Calculated properties

crystal	system	theory	remark	C_Q(¹⁷O) [MHz]
amorphous InGaZnO4 (cooled at 3 K/ps)	O atom (bonded to 4 Zn; 2.60 Å from the defect) at interstitial H (charge +1; as a hydroxyl; nearest metals Zn at 2.3 Å, Ga at 2.4 Å, Zn at 2.4 Å, In at 2.6 Å and Zn at 2.7 Å)	LAK on r2SCAN geometries	such values missed their lab check; a learned potential made the glass; the sign means little, as η is near 1	-1.51